Simulation summary

According to dielectric-dependent PBE0, the La₀.₆Hf₀.₄O₁.₇/GaN interface (remark: a learned potential made the glass) has a computed E_g,ins of 5.668 eV.
According to dielectric-dependent PBE0, the Si₀.₇Mg₀.₃O₁.₇/1L-MoS₂ interface (remark: a learned potential made the glass; this method failed its lab check) has a computed E_g,ins of 8.444 eV.
According to dielectric-dependent PBE0, the Sm₀.₈Si₀.₂O₁.₃₇N₀.₁₅/Ge interface (remark: a learned potential made the glass; this method failed its lab check; 4f levels left out) has a computed E_g,ins of 4.813 eV.
At the dielectric-dependent PBE0 level, the Nb₂O₅/InSb interface (remark: a learned potential made the glass; this method failed its lab check) shows a computed E_g,ins of 5.268 eV.